Simulation summary

B₂MoO₆ (Pmn2₁, orthorhombic) was studied in r²SCAN+U, where its heat of formation equals -2.25 eV atom⁻¹.
Al₃CoNi₄ (Cmmm, orthorhombic) was studied in r2SCAN meta-GGA, where its heat of formation equals -0.50 eV atom⁻¹.
wurtzite beryllium telluride was studied in r2SCAN meta-GGA, where its heat of formation equals -0.46 eV atom⁻¹.
Within r2SCAN meta-GGA, C₅HfScW₃ (Pmm2, orthorhombic) is found to have a heat of formation of -0.47 eV atom⁻¹.
Within r²SCANh, As₇ClCu₂₄PoS₃₁ (Cm, monoclinic) is found to have a heat of formation of -0.31 eV atom⁻¹.
Ti4WN5 (I4/m) was studied in r2SCAN meta-GGA, where its heat of formation equals -1.56 eV atom⁻¹.
Within r2SCAN meta-GGA, CoGeO₆Te (P4₂nm, tetragonal) is found to have a heat of formation of -1.35 eV atom⁻¹.
GdHfKO₄ (Pbcm, orthorhombic) was studied in r2SCAN meta-GGA, where its heat of formation equals -3.33 eV atom⁻¹.